First-principles data

| Compound | Symmetry | Functional | Remark | Energy of the lowest plasmon for the best-conducting or the mean polarisation [eV] |
|---|---|---|---|---|
| Li₇Pt₄Bi₄ | P-43m, #215 | r²SCAN+rVV10, for the best-conducting or the mean polarisation | above a zero of ε1 at 2.27 eV that is too damped to count | 13.86 |
| AuZnGe | F-43m | r²SCAN, for the best-conducting or the mean polarisation | above a zero of ε1 at 1.99 eV that is too damped to count | 12.63 |
| CaPdIn | P-62m, #189 | r²SCAN, for the best-conducting or the mean polarisation | - | 10.96 |
| Y₂Cu₂Cd | P4/mbm, #127 | r²SCAN, for the best-conducting or the mean polarisation | - | 12.83 |